{"formula": "TlFeH6", "sg": "R-3", "xc": "DFT (r2SCAN)", "remark": "not the ground state", "mass density [g cm⁻³]": 5.770, "mean nearest-neighbor separation [Å]": 1.660, "cell parameter a [Å]": 4.692, "c [Å]": 12.06, "H-site bond length averaged over the 2 nearest neighbours [Å]": 1.823}